Calculated properties

Crystal & Symmetry & Case & Method & Result \\
\hline
Pd5Si3 & Amm2 & start: r²SCAN & G₀W₀@r2SCAN & hot-electron lifetime at 2 eV (G0W0) 14.3 fs; electron IMFP at 2 eV (G0W0) 7.5 nm; τh at 2 eV (G₀W₀) 17.1 fs; inelastic mean free path (IMFP) of 2 eV holes from G₀W₀ 3.9 nm; electron IMFP at 5 eV (G0W0) 1.8 nm \\
ordered ZnGa0.8Al0.2 & P4/mmm & start: r²SCAN & G₀W₀@r2SCAN & hot-electron lifetime at 2 eV (G0W0) 16.6 fs; electron IMFP at 2 eV (G0W0) 24.4 nm; τh at 2 eV (G₀W₀) 10.2 fs; inelastic mean free path (IMFP) of 2 eV holes from G₀W₀ 13.5 nm; electron IMFP at 5 eV (G0W0) 5.3 nm \\
LiCuSi & P63/mmc & - & G₀W₀@r2SCAN & hot-electron lifetime at 2 eV (G0W0) 11.0 fs; electron IMFP at 2 eV (G0W0) 9.2 nm; electron IMFP at 5 eV (G0W0) 2.3 nm; τh at 2 eV (G₀W₀) 9.0 fs; inelastic mean free path (IMFP) of 2 eV holes from G₀W₀ 6.8 nm \\
Sb3Se4 & C2/m & - & G₀W₀@r2SCAN & hot-electron lifetime at 2 eV (G0W0) 6.4 fs; electron IMFP at 2 eV (G0W0) 3.4 nm; electron IMFP at 5 eV (G0W0) 1.9 nm; τh at 2 eV (G₀W₀) 12.6 fs; inelastic mean free path (IMFP) of 2 eV holes from G₀W₀ 5.0 nm \\
KIn2As2 & R-3m & start: r²SCAN & G₀W₀@r2SCAN & hot-electron lifetime at 2 eV (G0W0) 9.4 fs; electron IMFP at 2 eV (G0W0) 5.0 nm; τh at 2 eV (G₀W₀) 1.9 fs; inelastic mean free path (IMFP) of 2 eV holes from G₀W₀ 0.8 nm; electron IMFP at 5 eV (G0W0) 1.1 nm \\
MgAu2Ga & P63/mmc & - & G₀W₀@r2SCAN & hot-electron lifetime at 2 eV (G0W0) 16.0 fs; electron IMFP at 2 eV (G0W0) 13.4 nm; electron IMFP at 5 eV (G0W0) 3.2 nm; τh at 2 eV (G₀W₀) 12.2 fs; inelastic mean free path (IMFP) of 2 eV holes from G₀W₀ 10.7 nm \\
Al4Si & R-3m & - & G₀W₀@r2SCAN & hot-electron lifetime at 2 eV (G0W0) 12.2 fs; electron IMFP at 2 eV (G0W0) 18.7 nm; electron IMFP at 5 eV (G0W0) 4.2 nm; τh at 2 eV (G₀W₀) 13.0 fs; inelastic mean free path (IMFP) of 2 eV holes from G₀W₀ 17.1 nm \\
Mo2F & P-3m1 & - & G₀W₀@r2SCAN & hot-electron lifetime at 2 eV (G0W0) 4.8 fs; electron IMFP at 2 eV (G0W0) 2.2 nm; electron IMFP at 5 eV (G0W0) 1.1 nm; τh at 2 eV (G₀W₀) 4.0 fs; inelastic mean free path (IMFP) of 2 eV holes from G₀W₀ 0.9 nm \\
Zr2CN & R-3m & - & G₀W₀@r2SCAN & hot-electron lifetime at 2 eV (G0W0) 8.9 fs; electron IMFP at 2 eV (G0W0) 7.6 nm; electron IMFP at 5 eV (G0W0) 1.1 nm; τh at 2 eV (G₀W₀) 21.3 fs; inelastic mean free path (IMFP) of 2 eV holes from G₀W₀ 11.7 nm \\
Rh4Si3As & Cmc21 & start: r²SCAN & G₀W₀@r2SCAN & hot-electron lifetime at 2 eV (G0W0) 9.9 fs; electron IMFP at 2 eV (G0W0) 3.9 nm; τh at 2 eV (G₀W₀) 7.5 fs; inelastic mean free path (IMFP) of 2 eV holes from G₀W₀ 1.3 nm; electron IMFP at 5 eV (G0W0) 1.1 nm \\
Ir2Ga3 & Pbcn & start: r²SCAN & G₀W₀@r2SCAN & hot-electron lifetime at 2 eV (G0W0) 13.8 fs; electron IMFP at 2 eV (G0W0) 4.9 nm; τh at 2 eV (G₀W₀) 5.9 fs; inelastic mean free path (IMFP) of 2 eV holes from G₀W₀ 0.7 nm; electron IMFP at 5 eV (G0W0) 1.5 nm \\
ScHfTe3 & R-3 & - & G₀W₀@r2SCAN & hot-electron lifetime at 2 eV (G0W0) 2.2 fs; electron IMFP at 2 eV (G0W0) 0.3 nm; electron IMFP at 5 eV (G0W0) 0.8 nm; τh at 2 eV (G₀W₀) 7.7 fs; inelastic mean free path (IMFP) of 2 eV holes from G₀W₀ 2.9 nm \\